Simulation summary

According to MN12-L, RbTaF6 (Fm-3m) has a theoretical smallest direct gap of 7.601 eV. At the HSE06 level, La3P2 (C2/m) shows a cell volume per atom of 32.1 Å^3/atom. According to PBEsol+SOC, monoclinic Fe2As2O7 (C2/m, No. 12) has a net magnetic moment μ of 0.73 μB/atom. According to DD-PBE0, MgHfN2 (R-3m) (-1.5% uniaxial strain along [0001]) has a theoretical band gap of 2.07 eV. At the PET-OMat-S (machine-learned potential) level, cubic Li2O (Fm-3m, No. 225) (-3% biaxial strain parallel to (110)) shows an elastic strain energy of 9.504 meV/atom and a mean in-plane stress σ∥ (positive = tensile) of -6.362 GPa. At the PBEsol level, tetragonal Ac2SeSBr2 (P-4m2, No. 115) (+1% biaxial strain parallel to (001)) shows a cell volume per atom of 32.3 Å^3/atom. According to optB88-vdW, La4SnSe3 (I4/mmm) (+1.6% uniaxial strain along [100], other dimensions held) has a D(E) averaged from about 0.2 eV below to about 0.2 eV above EF of 0.503 states/eV per atom. According to LDA, trigonal In2CuPd (P-3m1, No. 164) has a D(E) averaged from about 0.4 eV below to about 0.4 eV above EF of 0.406 states/eV per atom.